First-principles data

r2SCAN+SOC gives strontium-site potassium in BaSrPtZn [R3m, rhombohedral] (on 1 of 7 sublattice sites) (remark: doubtful: it includes the strain energy of another functional's geometry) a ΔE_sub of 0.89 eV.
GGA-PBEsol predicts that niobium-site tantalum (site 3 of 3) in a sheet of Nb3ReSe8 (on 1 of 9 sublattice sites) has a ΔE_sub of 0.09 eV.
LDA gives a (100) slab of LaAg2Si2 [I4/mmm, tetragonal] (4.3 Å thick film) a calculated Eg of 0.00 eV.
WC gives nitrogen-site selenium in chalcopyrite-type CuPN2 (on 1 of 20 sublattice sites) a net spin magnetization integrated over the cell of 0.930 μ_B and a max. atomic spin moment ms of 0.179 μ_B.
HSE06+D3(BJ) gives a neutral sulfur monovacancy (6-fold site) in Sb2STe2 [Cm, monoclinic] (30-atom host supercell, chemical potentials taken from the elemental phases) (remark: doubtful: it includes the strain energy of another functional's geometry) an E_f of 1.87 eV.
PBEsol+DMFT predicts that MgTiNi2Bi2 [I-42d, tetragonal] has a largest long-lived d-shell local moment in the paramagnetic state of 0.064 μ_B and a max. instantaneous d moment of 1.653 μ_B.
HSE predicts that the (001) surface of Tl2RuCl2Br4 [C2/m] (17.5 Å film) (remark: doubtful: this k-mesh is coarse for a metal) has an ionization potential of 6.54 eV.
PET-OMat-S (machine-learned potential) gives Au2Cu3InSn6 [R-3, rhombohedral] (remark: without LO-TO splitting) a highest-frequency Γ mode without LO–TO splitting of 190 cm^-1.
GGA-PBEsol gives Pt2CuAl5 [Cmmm, orthorhombic] a mean atomic volume of 14.6 A^3/atom.
r²SCAN predicts that Ta2Ti3C5 [R-3m, rhombohedral] has a DOS within ~0.4 eV of EF of 0.250 states/eV per atom.
r²SCAN gives a (001) slab of CaNbO3 [Pnma, orthorhombic] (5.5 Å thick film) a calculated Eg of 0.00 eV.
HSE gives a (110) slab of Ca2LaY [P4mm, tetragonal] (10.5 Å thick film) an electron work function of 2.74 eV.
WC predicts that a (110) slab of Rb2PdCl3I [Amm2, orthorhombic] (10.3 Å thick film) (remark: doubtful: it includes the strain energy of another functional's geometry) has an E_surf of 0.14 J/m^2.
LDA predicts that silicon-site zinc in D88 Zr5Si3 (on 1 of 12 sublattice sites) (remark: doubtful: it includes the strain energy of another functional's geometry) has a ΔE_sub of 1.90 eV.
GGA-PBEsol predicts that LaScMn6Rh6P8 [P-6m2, hexagonal] has a DOS within ~0.4 eV of EF of 0.643 states/eV per atom, a spin polarisation near the Fermi level of -13.62 %, a max. atomic spin moment ms of 0.973 μ_B and a ScMn3Rh3P4–LaMn3Rh3P4 mixing energy (P-6m2 endmembers as reference) of 3.478 meV atom⁻¹.
r²SCAN predicts that a neutral niobium monovacancy in Nb3W [R-3m, rhombohedral] (32-atom simulation cell, Nb-rich chemical potentials) has an E_f of 3.07 eV.